First-principles data

crystal & symmetry & method & result \\
\hline
Ti$_{2}$Mo$_{3}$Mn$_{6}$In & #71 & r²SCAN & bulk modulus 109 GPa \\
CoCrZrO5 & Cc & r2SCAN+U & volume 11.0 Å³/atom \\